Calculated properties

Q: What does PBEsol on HSE06 geometries give for a defect pair of a Si monovacancy and a Cl-on-C substitution (VSi–ClC) in 4H-silicon carbide (4H crystal, complex on hexagonal (h) silicon and cubic (k) carbon sites, Q = +2, electron spin 3/2, roughly Cs geometry) (remark: a state with opposed spins is lower; the ground state is unsure)?
A: The combined contribution of all carbon atoms to the net spin magnetisation is 2.69 electrons, the combined contribution of all chlorine atoms to the net spin magnetisation is 0.07 electrons and the combined contribution of all silicon atoms to the net spin magnetisation is 0.24 electrons.